Computed values

crystal & symmetry & system & theory & remark & result \\
\hline
HgSnS$_2$ & P$\bar{1}$ & (110) slab, 9.2 Å thick layer & r²SCAN-L & doubtful: it includes the strain energy of another functional's geometry & surface energy σ 0.19 J m⁻² \\
Ti$_4$HfC$_2$N$_3$ & R3m & - & r2SCAN meta-GGA & - & lattice constant a 3.069 angstrom; c-axis lattice parameter 37.52 angstrom \\
Ga7Te10 & R32 & C substituting for Ga (site 1 of 3), 1 in 14 & DFT-LDA & - & calculated maximum gap around the Fermi energy 0.383 eV; calculated energy gap between occupied and unoccupied states 0.000 eV \\
Hf$_3$PdCoSi$_4$ & Cm & - & r2SCAN meta-GGA & - & density of states within about 0.4 eV of the Fermi energy 0.444 states/eV per atom; energy relative to the composition-weighted average of Co$_2$Hf$_3$Si$_4$ and Pd$_2$Hf$_3$Si$_4$ in their C2/m forms 20.61 meV atom⁻¹ \\
W$_3$V$_3$N$_4$ & P4mm & neutral missing N atom (site 3 of 4), vs. pure elements, 40 atoms/cell & rev-vdW-DF2 & doubtful: it includes the strain energy of another functional's geometry & formation energy 0.78 eV \\
RuCrMo$_2$N$_4$ & P3m1 & neutral missing Ru atom, vs. pure elements, 32 atoms/cell & HSE06 hybrid DFT & doubtful: it includes the strain energy of another functional's geometry & formation energy -2.73 eV \\
zirconia & C2/m & neutral missing Zr atom (site 1 of 2), 36-atom supercell, O-rich conditions & SCAN+rVV10 & doubtful: it includes the strain energy of another functional's geometry & formation energy 7.34 eV \\
Mn$_2$W & Fd$\bar{3}$m & neutral missing W atom, cell size N$_{atoms}$ = 24 & LAK & - & density of states within about 0.4 eV of the Fermi energy 1.153 states/eV per atom \\
Mn4Ni3Pd & I4/mmm & - & DFT (PBEsol) & - & ρ 8.303 g/cm3; ⟨d$_{NN}$⟩ 2.541 angstrom; lattice constant a 5.685 angstrom; c-axis lattice parameter 6.215 angstrom; Pd–neighbour distance averaged over the 12 closest atoms 2.641 angstrom; Ni–neighbour distance averaged over the 12 closest atoms 2.641 angstrom \\
GaGeSe & R-3m & sheet, 2 layers & DFT-LDA & - & energy of cleavage 0.16 J m⁻² \\
BiTi & P2$_1$3 & - & MS2 & - & density of states within about 0.4 eV of the Fermi energy 0.673 states/eV per atom \\
silver fluoride & P6$_3$/mmc & (10$\bar{1}$0) slab, 5.3 Å thick layer & r2SCAN meta-GGA & - & distance between the top and bottom atomic planes of the slab 3.173 angstrom; shortest interatomic contact 2.312 angstrom \\